Compound	Symmetry	System	Functional	Cell volume per atom [Å3/atom]
Th2NAsO	P3m1	+0.5% biaxial strain in the (0001) plane	PET-MAD-S 1.6 (machine-learned potential)	20
Cu2Ba2O3	C2/m	-	MACE-MPA-0+D3(BJ) (machine-learned potential)	21
Au3BaSi	R3m	-	PET-MAD-S 1.6 (machine-learned potential)	23
ordered Mg0.5Zn0.5Se0.5S0.5	P1	-	HSE	22